DFT results

V + Te system (two neutral atoms in free space), lowest state found, E(AB) − E(A) − E(B); scalar-relativistic Hartree-Fock (remark: not checked against measurements); E_int at R = 0.7 Å: 635.3 eV; E_int at R = 0.8 Å: 401.2 eV; E_int at R = 0.9 Å: 266.1 eV; E_int at R = 1 Å: 179.7 eV; E_int at R = 1.1 Å: 119.7 eV; E_int at R = 1.2 Å: 79.34 eV
freestanding AlN thin film with (10-10) orientation and 6 cation layers derived from the wurtzite structure (P63mc), relaxed in-plane lattice parameters, as-cut surface areas, clean surfaces; r2SCAN+rVV10 (remark: the same calculation in HSE06 missed its lab check; the k-mesh can miss a band edge); ionization energy from the bulk VBM averaged over both surfaces: 6.27 eV
Ga dangling bond back-bonded to three As atoms near the HfO2/GaAs(110) interface, 1.0 Å into the GaAs from interface 2, the lower (110) face of GaAs against HfO2, total charge +1, reaction: Ga-H + H on an anion → bare Ga + H2; r2SCAN + harmonic transition-state theory (remark: one path at one site in one model; only H's modes are counted; no tunnelling; not checked against measurements); KIE (k_H/k_D) of the reverse reaction at 125 °C: 2.1; KIE (k_H/k_D) of the reverse reaction at 400 °C: 2.1
chlorine interstitial (Cl_i) in a-In-Ga-Zn-O with In:Ga:Zn = 2:2:1, charge -1, as a chloride ion, with Cl bonded to Ga at 2.49 Å, In at 2.67 Å, In at 2.82 Å, In at 2.83 Å; DFT-r2SCAN (remark: a learned potential made the glass); harmonic frequency of the defect's highest localized mode with the host clamped: 253 cm-1; QTAIM charge of that Cl atom: -0.69 e
La atom inserted into amorphous Al2O3, charge q = +3, average of all cells; HSE06 on r2SCAN geometries (remark: not checked against measurements; a learned potential made the glass; a lower path may be missing); activation barrier for moving 10 Å from the ground-state site: 5.23 eV
silicon nitride, lattice N atom given an initial recoil energy, β-Si3N4 lattice, site off the triad axes, 3-fold coordinated by Si, cell size 182 atoms, temperature 0 K, [-0.5 1 -0.5 -0.02] knock-on aimed 62° off a bonded neighbour, N atom at a lateral offset of 0.0 Å and a forward distance of 4.8 Å, one event with 29.7 eV transferred to the struck atom; r2SCAN molecular dynamics; t(E_pot,max): 42.0 fs; displacement of the primary knock-on atom from its lattice site at maximum potential energy: 2.27 Å; d_min(N–N) reached in the cell: 1.24 Å; minimum N–Si pair separation r_min attained in the simulation box: 1.20 Å; d_min(Si–Si) reached in the cell: 2.25 Å
dissociation of TaO(OH)⁻ into Ta(OH)⁻ and O in the gas phase; ωB97M-V//ωB97X-D3(BJ) (remark: not checked against measurements); dissociation energy D_0: 8.75 eV
gas-phase reaction MoOF4 → MoF4 + O; CCSD(T)//PBE0-D3(BJ) (remark: not checked against measurements); BDE_298: 575.0 kJ mol⁻¹
pristine MgO(100), Si atom (bonded to 3 Cl and Si) of intact adsorbed Si2Cl6, θ = 0.71 nm⁻²; HSE06 ΔSCF on r2SCAN+rVV10 geometries (remark: its lab check passed, but had no case like this; a bond of the surface opens); Si 2p3/2 core-level binding energy (CLBE, from the surface's pre-adsorption vacuum level, aligned to one measured peak): 107.23 eV
O interstitial within a freestanding 2H-MoS2 monolayer; rev-vdW-DF2 (remark: the same atoms are lower as another defect; such values missed their lab check); (1+/0) donor level above the valence band: -0.26 eV; (1+/0) donor level below the conduction band: 1.99 eV; charge-state transition energy E(+1/0) on the absolute vacuum scale: -6.42 eV; (0/1−) acceptor level above the valence band: 2.06 eV; (0/1−) acceptor level below the conduction band: -0.33 eV; charge-state transition energy E(0/-1) on the absolute vacuum scale: -4.10 eV
P(OMe)3 adsorbed on α-cristobalite SiO2(101) with 4.9 single silanols per nm², coverage 0.61 per nm², intact; r2SCAN+rVV10 (remark: this method missed its lab check); binding energy to the surface (negative if bound): -0.82 eV
Al atom inserted into amorphous Cu50Zr50, relaxed from the largest voids, site-averaged; PBEsol on r2SCAN geometries (remark: not checked against measurements; a learned potential made the glass; other atoms move most in some hops); solution energy at the transition state of the lowest-barrier hop (bulk Al reference): 0.47 eV
gas-phase ligand exchange Mo(N(CH3)2)4 + BH3 → MoH(N(CH3)2)3 + BH2N(CH3)2; PBE0-D3(BJ)//ωB97X-D3(BJ) (remark: not checked against measurements); molar reaction enthalpy Δ_rH at T = 298 K: -95.3 kJ mol⁻¹
(OH + H)/Ge(100)-(2×1) with one pair on every dimer and all pairs oriented alike along the row, band of the bend of OH bonded to Ge (mixed with the rock of CH3 bonded to N; one mode per cell) at the reacting site after the step O-H* + Hf(NMe2)4 → O-Hf(NMe2)3* + HNMe2, lateral cell size 1.3 nm²; DFT-PBEsol (remark: the product may have lower forms); ω_harm: 1066 cm-1
gaseous Ir(C5Me5)(C2H4)2, name: bis(ethylene)(pentamethylcyclopentadienyl)iridium; ωB97M-V//ωB97X-D3(BJ) (remark: not checked against measurements; more diffuse functions might bind the anion more; the ion is at best metastable); vertical detachment energy of the anion: 0.12 eV
amorphous In-Zn-O with In:Zn = 1:2, O atom (bonded to 1 In and 3 Zn; 3.88 Å from the defect) at an O vacancy holding one H (charge +1; as H on metal; the missing O was bonded to 4 In; nearest metals In at 1.9 Å, In at 2.2 Å, In at 2.5 Å, Zn at 2.9 Å and In at 2.9 Å); DFT-r2SCAN (remark: such values missed their lab check; a learned potential made the glass); ¹⁷O quadrupolar coupling constant C_Q: 3.35 MHz; asymmetry η_Q of the quadrupole coupling tensor: 0.67